PBEsol run on intermetallic Ba₂MgAu in No. 123, (110) face, 8.5 Å film finished: specific surface energy = 0.48 J m⁻²
HSE06 run on beta-Sr2SiO4 in P21/c, Cu substituting for Si, 1 in 4 finished: calculated largest gap near E_F = 3.421 eV, calculated occupied-unoccupied gap = 2.108 eV, total spin moment per cell = 3 Bohr magnetons, largest single-site spin moment (m_max) = 1.074 Bohr magnetons
HSE06 run on Y₆GeTe₃Se₂ in No. 12 finished: near-Fermi-level density of states (DOS, window half-width ≈ 0.4 eV) = 0.348 states/eV per atom
PBEsol+DMFT run on intermetallic Cr₃Ru in No. 123 finished: maximum long-time d-shell magnetic moment in the paramagnetic phase = 0.598 Bohr magnetons, largest instantaneous d-electron local moment = 2.155 Bohr magnetons, effective mass enhancement = 1.506
HSE06 run on calcium beryllium nitride CaBe₂N₂ in No. 140, (100) face, 5.5 Å film finished: calculated bandgap = 2.79 eV
r2SCAN+D3(BJ) run on cesium molybdenum fluoride Cs₂MoF₆ in No. 164, K_Cs, 1 in 6 finished: total spin moment per cell = 6 Bohr magnetons, largest single-site spin moment (m_max) = 1.250 Bohr magnetons
PBEsol run on V2AlC MAX phase in P63/mmc finished: a-axis length = 2.880 angstrom, lattice parameter c = 13.02 angstrom [experimental value: a = 2.91, c = 13.1 Å (MAX phase, single crystal)]
HSE06@PBE run on anatase hafnia, (110) face, 5.6 Å film finished: calculated bandgap = 5.51 eV [experimental value: bulk HfO2 (monoclinic, P21/c): band gap 6.0 eV (approximate)]